Simulation summary

Crystal	System	Method	Remark	Interfacial Zr–Ru contact density (Zr in the film, Ru in the electrode) [per nm²]	min. contact length (film Zr to electrode Ru) [Å]	avg. contact length, film Zr to electrode Ru [Å]	Interfacial Hf–Ru contact density (Hf in the film, Ru in the electrode) [per nm²]	min. contact length (film Hf to electrode Ru) [Å]	avg. contact length, film Hf to electrode Ru [Å]
polar o-phase (Pca21) Hf0.5Zr0.5O2(001) with RuAl(110) top and bottom contacts shorted together	8 cation planes thick, ordered alloy, CsCl-type RuAl strained to fit the film, abrupt single-domain model, polarization counted from cubic fluorite, with 1/2 O added for each outermost cation at its top interface, polarized away from the top interface, at the interface that the polarization points away from	r²SCAN+rVV10	not checked against measurements	5.0	2.80	3.31	5.0	2.81	3.36